DFT results

r²SCAN+rVV10 run on hexagonal NbN(10-10) covered by cubic Co2MnSi(111), lattice match 2 finished: work of separation = 3.18 J/m², shortest distance across = 1.80 Å, contact potential = -1.46 eV
r²SCAN+rVV10 run on hexagonal V2AlC(0001) covered by orthorhombic HfSi2(010), lattice match 2 finished: work of separation = 5.16 J/m², shortest distance across = 2.38 Å, contact potential = 0.521 eV
r²SCAN+rVV10 run on rhombohedral MgPdF6(21-3-2) covered by monoclinic In2Ge2O7(010) finished: work of separation = 0.602 J/m², shortest distance across = 1.99 Å, interface dipole = -0.766 eV
r²SCAN+rVV10 run on P63/mmc Os(0001) on R-3m Bi2Se3(0001) (remark: this method failed a lab check: work of separation) finished: work of separation = 1.32 J/m²
r²SCAN+rVV10 run on hexagonal Ru(0001) covered by hexagonal LiPd(0001), lattice match 3 finished: work of separation = 3.86 J/m², shortest distance across = 2.76 Å, contact potential = 0.100 eV
r²SCAN+rVV10 run on hexagonal ZrB2(10-11) covered by monoclinic Ni3Sn4(20-1) finished: work of separation = 2.68 J/m², shortest distance across = 1.98 Å, contact potential = 0.254 eV
r²SCAN+rVV10 run on monoclinic NbSe3(10-1) covered by cubic TaN(100) finished: work of separation = 1.17 J/m², shortest distance across = 2.62 Å, contact potential = -1.71 eV
r²SCAN+rVV10 run on cubic Cs2TeCl6(111) covered by cubic Cs2SnCl6(111) finished: work of separation = 0.317 J/m², shortest distance across = 3.66 Å, interface dipole = -0.0535 eV
r²SCAN+rVV10 run on tetragonal Ba2ZnN2(001) covered by cubic ZnSe(110) finished: work of separation = 0.374 J/m², shortest distance across = 3.47 Å, interface dipole = 2.15 eV
r²SCAN+rVV10 run on cubic BaSe(100) covered by tetragonal TiAl3(101) (remark: this method failed a lab check: work of separation) finished: work of separation = 0.864 J/m²
r²SCAN+rVV10 run on monoclinic GdNbO4(010) covered by cubic Pd(111) (remark: this method failed a lab check: work of separation) finished: work of separation = 0.890 J/m²
r²SCAN+rVV10 run on orthorhombic Al4CO4(010) covered by cubic MgO(100) finished: work of separation = 0.718 J/m², shortest distance across = 1.89 Å, interface dipole = -1.44 eV